Al₂In₂N₂PAs (space group Cm) by HSE → formation energy -0.3 eV per atom
In₄Al₃Sb₆As (space group R3m) by r2SCAN+D3(BJ)-ATM → formation energy -0.2 eV per atom
HfPd₃Au₂ (space group Cmmm) by GGA-PBEsol → formation energy -0.6 eV per atom
Ba₂AgSi (space group R3m) by GGA-PBEsol → formation energy -0.3 eV per atom
AgSb₃ (space group R3̄m) by HSE → formation energy 0.1 eV per atom
LaBiGa₂O₆ (space group Imm2) by GGA-PBEsol → formation energy -2.2 eV per atom
CaPtAs2O8 (space group C2/m) by DFT-LDA (remark: doubtful: it includes the strain energy of another functional's geometry) → formation energy -1.7 eV per atom
Cs₄ZnSb₂ (space group R3̄m) by PBEsol+SOC → formation energy -0.4 eV per atom
MoCo (space group Pmma) by WC (remark: doubtful: it includes the strain energy of another functional's geometry) → formation energy 0.0 eV per atom
CrB-type zirconium monosilicide by SOGGA → formation energy -1.1 eV per atom [experiment: ZrSi (phase not stated): formation enthalpy = -155 kJ/mol (298 K)]
Al₃P₂As (space group P6₃mc) by PET-MAD-S 1.6+D3(BJ) (machine-learned potential) → formation energy -0.7 eV per atom
Ge₂BiSbTe₅ (space group R3m) by DFT-LDA → formation energy -0.1 eV per atom
Cd₂Br₃Cl₃ (space group C2) by WC (remark: doubtful: it includes the strain energy of another functional's geometry) → formation energy -0.8 eV per atom
SrSbNO₂ (space group Ima2) by r²SCAN → formation energy -1.5 eV per atom
Be₃MgS₃Se (space group P3m1) by SevenNet-0+D3(BJ) (machine-learned potential) → formation energy -1.1 eV per atom
L12 ZrIr₃ (space group Pm3̄m) by GGA-PBEsol → formation energy -0.7 eV per atom